Computed values

Q: What does MACE-MPA-0 (machine-learned potential) give for Co3NiCu3Zn in P-6m2, hexagonal?
A: The min. optical phonon freq. at Γ (imag. as negative) is 84.54 1/cm.

Q: What does GFN1-xTB (tight binding) give for ordered InP0.5As0.5 in P-4m2, tetragonal?
A: The min. optical phonon freq. at Γ (imag. as negative) is 33.22 1/cm.

Task: estimate the DFT (PBEsol) result for cubic perovskite barium titanate (+1.5% [110]/[001] shear strain) (remark: doubtful).
Answer: min. optical phonon freq. at Γ (imag. as negative) -181.1 1/cm

Task: estimate the GFN1-xTB (tight binding) result for InGa2N3 in C222, orthorhombic.
Answer: min. optical phonon freq. at Γ (imag. as negative) 84.69 1/cm

Task: estimate the GFN1-xTB (tight binding) result for Ga4Al3As7 in R3m, rhombohedral (ordering with R3m symmetry, 14% of pairs unlike).
Answer: min. optical phonon freq. at Γ (imag. as negative) 29.60 1/cm

Task: estimate the DFT (PBEsol) result for Pd2Au in Immm, orthorhombic (+6.75% [100]/[010] shear strain).
Answer: min. optical phonon freq. at Γ (imag. as negative) 95.24 1/cm

Q: What does PET-OMat-S (machine-learned potential) give for Mg2CdZnO4 in P3m1, trigonal ((11-20) biaxial strain, ε = +2%)?
A: The min. optical phonon freq. at Γ (imag. as negative) is 59.11 1/cm.

Task: estimate the rigid-ion Morse (force field) result for TiSiO4 in Cmmm (+1% biaxial strain in the (001) plane).
Answer: min. optical phonon freq. at Γ (imag. as negative) 85.26 1/cm

Q: What does PET-MAD-S 1.6 (machine-learned potential) give for ordered GaSb0.5As1.5 in Imm2, orthorhombic?
A: The min. optical phonon freq. at Γ (imag. as negative) is 62.76 1/cm.

Task: estimate the PET-OMat-S (machine-learned potential) result for In3AlAs3Sb in R3m.
Answer: min. optical phonon freq. at Γ (imag. as negative) 31.53 1/cm

Task: estimate the PET-OMAD-S (machine-learned potential) result for 2H-copper indium oxide.
Answer: min. optical phonon freq. at Γ (imag. as negative) 30.18 1/cm

Task: estimate the DFT (PBEsol) result for ThPd2Si2 in I4/mmm (+2.4% biaxial strain in the (001) plane).
Answer: min. optical phonon freq. at Γ (imag. as negative) 89.03 1/cm

Q: What does PET-MAD-S 1.6 (machine-learned potential) give for TaNb3P4 in Pmm2?
A: The min. optical phonon freq. at Γ (imag. as negative) is 69.77 1/cm.

Q: What does PET-OMAD-S (machine-learned potential) give for SnSi5C2Ge4 in Pm, monoclinic?
A: The min. optical phonon freq. at Γ (imag. as negative) is 48.65 1/cm.

Q: What does DFT (PBEsol) give for Mg2ZnO3 in P-3m1, trigonal?
A: The min. optical phonon freq. at Γ (imag. as negative) is 142.7 1/cm, the average high-frequency dielectric constant is 3.719, the long-wavelength index of refraction (isotropic average) is 1.928 and the Δn (n_e − n_o) is -0.021.

Task: estimate the MACE-MPA-0 (machine-learned potential) result for MgAg2 in Cmcm (at 4 GPa).
Answer: min. optical phonon freq. at Γ (imag. as negative) 44.17 1/cm